First-principles data

| Crystal | Space group | System | Theory | Result | lab value |
|---|---|---|---|---|---|
| hexagonal FMoSb | P-6m2 | - | DFT-LDA | magnetization M 0.3 μ_B/atom | - |
| beta-N4Si3 | P63/m | started as P63/m | GLLB-SC | calculated bandgap energy 7.1 eV | N4Si3 (amorphous): band gap 5.0 eV (298 K) |